Simulation summary

crystal & system & method & remark & length of the new Si-O bond in the product [Å] \\
\hline
amorphous HfO$_{2}$ surface bearing 6.7 OH groups per nm² & reaction O-H* + Si2H6 → O-SiH2(SiH3)* + H2, 1.19 nm² of surface per supercell & r²SCAN+rVV10 & one patch of a glass that a learned potential made & 1.68 \\